{"formula": "tetragonal BaZnAsF", "sg": "P4/nmm", "xc": "DD-r2SCANH with spin-orbit coupling", "smallest vertical gap relative to the band gap Eg, both from DD-r2SCANH [eV]": 0.00}
{"formula": "monoclinic CuCdGaS3 (copper cadmium gallium sulfide)", "sg": "Cm", "xc": "DD-r2SCANH with spin-orbit coupling", "smallest vertical gap relative to the band gap Eg, both from DD-r2SCANH [eV]": 0.00}
{"formula": "In3AsP2", "sg": "Cc", "xc": "DD-r2SCANH with spin-orbit coupling", "smallest vertical gap relative to the band gap Eg, both from DD-r2SCANH [eV]": 0.00}
{"formula": "ZnAlSbTe", "sg": "R3m", "xc": "DD-r2SCANH with spin-orbit coupling", "smallest vertical gap relative to the band gap Eg, both from DD-r2SCANH [eV]": 0.00}
{"formula": "orthorhombic Mg2VN3 (magnesium vanadium nitride)", "sg": "Cmc21", "xc": "DD-r2SCANH", "smallest vertical gap relative to the band gap Eg, both from DD-r2SCANH [eV]": 0.36}
{"formula": "tetragonal Cu2GaBSe4", "sg": "I-4", "xc": "DD-r2SCANH with spin-orbit coupling", "smallest vertical gap relative to the band gap Eg, both from DD-r2SCANH [eV]": 0.00}
{"formula": "rocksalt baria", "xc": "DD-r2SCANH with spin-orbit coupling", "smallest vertical gap relative to the band gap Eg, both from DD-r2SCANH [eV]": 0.00}
{"formula": "Ag2InGaSe4", "sg": "I-4", "xc": "DD-r2SCANH with spin-orbit coupling", "smallest vertical gap relative to the band gap Eg, both from DD-r2SCANH [eV]": 0.00}
{"formula": "orthorhombic magnesium germanium nitride", "sg": "Pna21", "xc": "DD-r2SCANH with spin-orbit coupling", "smallest vertical gap relative to the band gap Eg, both from DD-r2SCANH [eV]": 0.00}
{"formula": "tetragonal Cu2BeGeSe4", "sg": "I-4", "xc": "DD-r2SCANH with spin-orbit coupling", "smallest vertical gap relative to the band gap Eg, both from DD-r2SCANH [eV]": 0.12}